First-principles data

Q: What does optB88-vdW//rev-vdW-DF2 give for the reaction HBr* → Br* + H* on Mo(111) (remark: the same calculation in rev-vdW-DF2 missed its lab check; the saddle is mainly another motion than the bond's breaking)?
A: The E_a from the adsorbed reactant is 0.05 eV and the apparent activation barrier, referenced to the gas-phase reactant is -0.43 eV.

Q: What does RPBE//rev-vdW-DF2 give for the reaction Ru(EtCp)(dmpd)* → Ru(cyclo[C(CHCH3)CHCHCHCH])(dmpd)* + H* on Ru(0001) precovered with 0.6 (EtCp) per nm² (1.59 nm² cell, dmpd: 2,4-dimethylpentadienyl) (remark: the reactant is unbound in this method, so this means little)?
A: The E_a from the adsorbed reactant is 0.90 eV.